Calculated properties

A substitutional Sc impurity at the Al site complexed with a N-site vacancy in aluminium nitride (charge +2, spin 1/2, about Cs symmetry, nucleus: Al with 4 N at 1.88 to 1.93 Å, 5.36 Å from the atom with the most spin, mean of 2 alike) was studied in HSE (remark: rough, as it's sensitive to the k-mesh; the isotropic part lacks core polarization), where its isotropic component of the aluminum-27 hyperfine interaction equals 12.2 MHz and its axial part b of the aluminum-27 hyperfine interaction (A∥ = A_iso + 2b) equals 0.70 MHz.
Within r2SCAN on HSE06 geometries, Si on Al's site next to Zn on Al's site in α-Al2O3 (space group R-3c) (charge +1, spin 1/2, about C1 symmetry, nucleus: Al with 6 O at 1.85 to 1.97 Å, 1.86 Å from the atom with the most spin) (remark: the isotropic part lacks core polarization) is found to have an isotropic component of the aluminum-27 hyperfine interaction of -9.80 MHz and an axial part b of the aluminum-27 hyperfine interaction (A∥ = A_iso + 2b) of -0.40 MHz.